DFT results

Measurements on Fe2MoO4 (inverse spinel, Fd-3m) find a saturation moment per atom of 0.0257 μB (0 K). According to DFT-HSE06, tetragonal Fe2MoO4 (P4_122, #91) has a largest atomic moment of 3.49 μB, a magnetisation of 0.00 T and a lead of parallel spins over the best other order of -20 meV per magnetic atom.
At the DFT-r2SCAN level, In3AlN4 (Pmn21) shows a formation energy of -0.47 eV per atom.
According to DFT-PBE, orthorhombic K2NaInSb2 (Ibam, #72) has a net magnetic moment of 0.00 μB per atom.
At the DFT-r2SCAN level, rhombohedral La2InAlO6 (R-3, #148) shows a formation energy of -3.16 eV per atom.
According to PBEsol+U+V (U and V by linear response), monoclinic La2CuSnO6 (P2_1/c, #14) (element: Cu) has a largest moment of an atom by PBEsol+U+V of 0.69 μB.
Measurements on CuSO4 (Pnma) find a cohesive energy of 2385.2 kJ/mol (standard enthalpy of atomisation at 298 K). Measurements on CuSO4 (chalcocyanite, Pnma) find a density of 3.89 g/cm³ (calculated from the cell, X-ray cell). At the DFT-r2SCAN level, monoclinic CuSO4 (P2_1/m, #11) shows a density of 3.93 g/cm³, an energy above competing phases of 9 meV/atom and a cohesive energy of 4.25 eV/atom.
At the r2SCAN+rVV10 level, trigonal Hf2CO2 (P-3m1, #164) shows a volume of 11.6 Å³ per atom.
According to r2SCAN+U, rhombohedral KMgCrF6 (R3m, #160) has a volume of 13.3 Å³ per atom.
According to DFT-r2SCAN, TiMoBe4C4 (P63/mmc) has a formation energy of -0.40 eV per atom.
According to r2SCAN+U+rVV10, orthorhombic BaCo2O3 (Imm2, #44) has a net magnetic moment of 0.00 μB per atom.
At the DFT-HSE06 level, rhombohedral GaGe2As (R3m, #160) shows a calculated band gap of 0.94 eV.
According to DFT-r2SCAN, orthorhombic HfVSi (Pnma, #62) has a formation energy of -0.76 eV per atom.